Calculated properties

hybrid DFT (HSE06) gives a Cu1 In1 Sn1(110) slab (F$\bar{4}$3m, #216) (4.5 Å film) (remark: doubtful) a density of states within about 0.2 eV of the Fermi level of 0.236 states/eV per atom.

HSE12 predicts that an Ir1 Pt1 Si2 Y1(100) slab (P4/nmm, #129) (10.2 Å film) has a density of states within about 0.2 eV of the Fermi level of 0.261 states/eV per atom.

DFT (r2SCAN) gives the (11-20) surface of HfTi3C2As2 (P3m1) (6.4 Å film) a density of states within about 0.2 eV of the Fermi level of 0.594 states/eV per atom.

DFT (LDA) gives a Cu3 Ni3 Ti2(10$\bar{1}$0) slab (R32, #155) (7.8 Å film) a density of states within about 0.2 eV of the Fermi level of 0.700 states/eV per atom.

HSE12s predicts that a Ga1 Rh3(111) slab (Pm$\bar{3}$m, #221) (6.6 Å film) has a density of states within about 0.2 eV of the Fermi level of 0.554 states/eV per atom.

BEEF-vdW gives the (110) surface of TaW5Mo4 (P4/mmm) (8.9 Å film) a density of states within about 0.2 eV of the Fermi level of 0.814 states/eV per atom.

hybrid DFT (HSE06) predicts that an Ag2 Au5(001) slab (C2/c, #15) (7.5 Å film) has a density of states within about 0.2 eV of the Fermi level of 0.250 states/eV per atom.

TM gives an Ag1 Al2 Au2 Sr1(10$\bar{1}$0) slab (P$\bar{3}$m1, #164) (11.5 Å film) a density of states within about 0.2 eV of the Fermi level of 0.518 states/eV per atom.